Computed values

According to ωB97M-V/SMD//B3LYP-D4, the third intermediate in the aqueous oxidation of the Al-P bond of AlCl2(H2O)-PH2 (a cluster model of AlP) by H2O2 (3 further explicit waters, etchant at 1 mol/L, multistep oxidation; at this point: with the bond whole and a new group other than water on the metal) has an Al(central)–P(leaving) Wiberg index of 0.46, a q_IAO(central Al) of 1.08 e and an intrinsic atomic orbital (IAO) charge of the departing phosphorus of 0.23 e.
At the ωB97M-V/SMD//B3LYP-D4 level, the first intermediate in the cleavage of the Al–P bond of the AlP cluster model Al(OH)2(H2O)-PH2 by H3PO4 in aqueous solution (3 further explicit waters, etchant at 1 mol/L, a path on which the metal first binds the new group; at this point: with the bond whole and a new group other than water on the metal) shows an Al(central)–P(leaving) Wiberg index of 0.82, a q_IAO(central Al) of 1.30 e and an intrinsic atomic orbital (IAO) charge of the departing phosphorus of -0.36 e.